PET-OMat-S (machine-learned potential) gives CoFe2Pt (110) in Pmmm (d_slab = 6.3 Å) a γ_surf of 1.86 J/m^2.